{"compound": "Sr2Hg2I", "space_group": "P63/mmc", "method": "DFT (PBEsol)", "ρ_ph(300 K) along the most conductive axis [micro-ohm cm]": 36.47, "ρ_max/ρ_min over crystal directions": 38.38, "ρ_ph(77 K) from Ziman's resistivity formula [micro-ohm cm]": 12.72, "phonon-limited TCR at 300 K [% per K]": 0.338, "Drude relaxation time at 300 K [fs]": 8.8, "Drude plasma frequency ω_p from PBEsol [eV]": 3.20}
{"compound": "SrIrN", "space_group": "P4/mmm", "method": "r²SCAN+rVV10", "mass per unit volume [g/cc]": 8.70, "energy above the lowest-energy combination of other phases [meV/atom]": -116, "cohesive energy [eV/atom]": 5.49, "electronic density of states at the Fermi level N(E_F) [per eV per atom]": 0.25}
{"compound": "Rb2SiO3", "space_group": "Cmcm", "method": "r²SCAN, of the electrons alone, at long wavelengths", "optical index n": 1.576, "refractive index anisotropy (Δn)": 0.031}
{"compound": "KPd2Si2", "space_group": "I4/mmm", "method": "DFT (PBEsol)", "ΔE_f [eV/atom]": -0.40}
{"compound": "ThRu2Ge2", "space_group": "I4/mmm", "method": "r2SCAN meta-GGA", "ΔE_f [eV/atom]": -0.74}
{"compound": "Li3Cu2P2", "space_group": "P-4m2", "method": "r2SCAN meta-GGA", "principal plasma energy ratio ħω_p,mid/ħω_p,max": 1, "a* minus b* in the CIE L*a*b* colour space": 25}
{"compound": "Zr3GeO8", "space_group": "P-43m", "method": "r2SCAN meta-GGA", "remark": "without LO-TO splitting", "ω_max(Γ) [cm⁻¹]": 755}
{"compound": "NaCuSe", "space_group": "P63/mmc", "method": "HSE06 hybrid DFT", "calculated min. direct gap [eV]": 1.22}
{"compound": "CsRb2", "space_group": "P63/mmc", "system": "wavelength: 633, thickness: 10", "method": "r2SCAN meta-GGA", "reflectivity difference ΔR between polarisations at λ = 633 nm [points]": 2}
{"compound": "NaAlSiO4", "space_group": "I-4", "system": "temperature: 300", "method": "PET-MAD, anharmonic (SCPH), static frequency at 300 K, on a structure that the potential relaxed and DFT didn't", "static frequency of the lowest Γ-point optical phonon at 300 K from SCPH with a machine-learned potential [cm⁻¹]": 127}
{"compound": "Mg3P2", "space_group": "P-3m1", "method": "HSE06 hybrid DFT", "ΔE_f [eV/atom]": -0.75, "measured": "Mg3P2 (Ia-3): formation enthalpy -464.6 kJ/mol (298 K, relative to white phosphorus)"}
{"compound": "LiZnAl", "space_group": "Imma", "method": "r2SCAN meta-GGA", "V/N [Å3/atom]": 16.5}